At the PET-OMat-S (machine-learned potential) level, rutile (titanium dioxide) (-0.75% isotropic strain within the (100) plane) shows a strain energy of 1.207 meV per atom and an average in-plane stress (tensile positive) of -2.493 GPa.
According to SevenNet-0 (machine-learned potential), SiGe (space group Pm) (+0.8% uniaxial strain along [010]) has a strain energy of 0.362 meV per atom and a σ (uniaxial, tension positive) of 0.673 GPa.
At the PBEsol level, Br3 Cl3 Rb2 Te1 (space group R3m, rhombohedral) (under uniaxial strain of +1.5% in the [11-20] direction) shows a strain energy of 0.284 meV per atom and a σ (uniaxial, tension positive) of 0.223 GPa.
According to PBEsol, Sr2RuO2S2 (space group Imm2) (-1% biaxial strain in the (001) plane) has a strain energy of 2.770 meV per atom and an average in-plane stress (tensile positive) of -2.404 GPa.
At the SevenNet-0 (machine-learned potential) level, ZnHgSeTe (space group Pmm2) (-1% biaxial strain in the (100) plane) shows a strain energy of 1.199 meV per atom and an average in-plane stress (tensile positive) of -0.634 GPa.
According to PBE, an ultrathin sheet of ordered W0.5Mo0.5Te2 (+3% uniaxial strain along the shortest lattice vector) (remark: doubtful) has a strain energy of 7.345 meV per atom.
At the PW91 level, zinc metasilicate (space group C2/m, monoclinic) (under uniaxial strain of -0.75% in the [010] direction) shows a strain energy of 0.417 meV per atom and a σ (uniaxial, tension positive) of -2.374 GPa.
According to SevenNet-0 (machine-learned potential), In3Sn2 (space group Fmmm) (+2.4% biaxial strain in the (001) plane, other dimensions held) (remark: doubtful: it relaxed to a cell whose proportions differ from the given one's by over 8%) has a strain energy of 6.627 meV per atom and an average in-plane stress (tensile positive) of 1.514 GPa.
At the r2SCAN+D3(BJ)-ATM level, ordered Si0.5Ge2.5N4 (space group Pm, monoclinic) (under uniaxial strain of +1.5% in the [001] direction) shows a strain energy of 2.028 meV per atom and a σ (uniaxial, tension positive) of 3.675 GPa.
According to PET-OMat-S (machine-learned potential), ordered Ta0.5Nb0.5P2 (space group Cm, monoclinic) (under uniaxial strain of +0.75% in the [100] direction) has a strain energy of 0.728 meV per atom and a σ (uniaxial, tension positive) of 1.923 GPa.
According to CHGNet 0.3.0 (machine-learned potential), Ni3Fe (space group I4/mmm) (+2.4% biaxial strain in the (001) plane) has a strain energy of 3.308 meV per atom and an average in-plane stress (tensile positive) of 2.041 GPa.
According to r2SCAN+D3(BJ), Bi1 Ir2 Nb1 S8 (space group Pmn21, orthorhombic) (+2% isotropic strain within the (001) plane) has a strain energy of 10.09 meV per atom and an average in-plane stress (tensile positive) of 3.833 GPa.
At the PBEsol level, InGaO3 (space group Cm) (+1.6% uniaxial strain along [001]) shows a strain energy of 1.280 meV per atom and a σ (uniaxial, tension positive) of 2.174 GPa.
According to PET-MAD-S 1.6 (machine-learned potential), CaF2-type cobalt disilicide (-0.75% isotropic strain within the (110) plane) has a strain energy of 1.345 meV per atom and an average in-plane stress (tensile positive) of -2.294 GPa.
According to PBE, Cu2 Ga1 In1 Se4 (space group I-4, tetragonal) (-2.4% isotropic strain within the (001) plane) (remark: doubtful: it includes the strain energy of another functional's geometry) has a strain energy of 16.89 meV per atom.
At the SevenNet-l3i5 (machine-learned potential) level, layered hexagonal aluminum nitride (+1.5% (10-10) biaxial strain, out-of-plane dimension fixed) shows a strain energy of 5.355 meV per atom and an average in-plane stress (tensile positive) of 5.593 GPa.